DFT results

formula, system, theory, remark, specific resistance of one spin channel alone (spin up) [fΩ m²], specific resistance of one spin channel alone (spin down) [fΩ m²]
Co substituting for Si at the Σ9 (221)[1-10] symmetric tilt grain boundary in fluorite CoSi2, 0.79 solute atoms per nm², LDA + Landauer transport, "the same calculation in r2SCAN missed its lab check on pure metals' clean boundaries; a lower, rearranged form isn't counted; what a magnetic solute adds depends strongly on the functional; the functionals differ on the solute's moment; may not be converged; its magnetic state is unsure", 5.48, 5.48
Mn at the Σ3 (112)[1-10] symmetric tilt grain boundary in fcc Cu, "substituting for Cu, 3.19 solute atoms per nm²", LDA + Landauer transport, the same calculation in r2SCAN missed its lab check on pure metals' clean boundaries; what a magnetic solute adds depends strongly on the functional; may not be converged, 0.232, 0.730
Mn-decorated Σ9 [1-10] (221) symmetrical tilt GB in CsCl-type RuAl (Mn on Ru sites), solute concentration per unit boundary area: 1.25 nm⁻², LDA + Landauer transport, the same calculation in r2SCAN missed its lab check on pure metals' clean boundaries; what a magnetic solute adds depends strongly on the functional; may not be converged, 1.89, 2.01
Co-for-Al substitution at the Σ3 (112)[1-10] STGB of L1₂-ordered Al3Sc, solute concentration per unit boundary area: 1.22 nm⁻², r²SCAN + Landauer transport, this method missed its lab check on pure metals' clean boundaries; what a magnetic solute adds depends strongly on the functional; the functionals differ on the solute's moment; may not be converged, 4.14, 4.06
Co-decorated Σ9 [1-10] (221) symmetrical tilt GB in CsCl-type NiAl (Co on Ni sites), solute concentration per unit boundary area: 4.06 nm⁻², r²SCAN + Landauer transport, this method missed its lab check on pure metals' clean boundaries; a lower structure may exist; the solute hardly binds there; the solute's site lies off the boundary plane; what a magnetic solute adds depends strongly on the functional; the functionals differ on the solute's moment; may not be converged, 2.18, 2.49
Mn at the Σ3(110) twist GB in bcc Mo, "sitting substitutionally on Mo positions, solute excess counted as 2.37 solute atoms per nm²", PBEsol + Landauer transport, the same calculation in r2SCAN missed its lab check on pure metals' clean boundaries; the functionals differ widely on the added resistance; what a magnetic solute adds depends strongly on the functional; the functionals differ on the solute's moment; may not be converged, 1.66, 1.65